Computed values

Si dangling bond (backed by two N and one O) with added OH near the interface of Si4O5N2 on Si(001), 4.1 angstroms inside the Si4O5N2 (amorphous) from interface 1
functional: DFT-HSE06
remark: one site in one model; the site was built around H, so may be tight; a lower structure may be missing; not checked against measurements
passivation reaction energy (negative if exothermic) exchanging atoms with O2 molecules and H2 molecules (Fermi level at mid-gap of Si): -3.71 eV
energy of the passivation reaction consuming H2O and liberating 1/2 H2, for a Fermi level in the middle of the Si gap (negative values exothermic): -1.10 eV